Formula, Symmetry, System, Functional, Result
HfTi3Mo2Pt2, I4mm, +2.4% biaxial strain in the (110) plane, LDA, electronic DOS in a window of about ±0.2 eV centered on the Fermi energy 0.657 states/eV per atom
intermetallic YZnSn₂, P4/nmm, (001) plane strained biaxially by +1%, PBEsol, electronic DOS in a window of about ±0.2 eV centered on the Fermi energy 0.421 states/eV per atom; total energy per atom referenced to zero strain 1.810 meV atom⁻¹; average in-plane stress (tensile positive) 1.317 GPa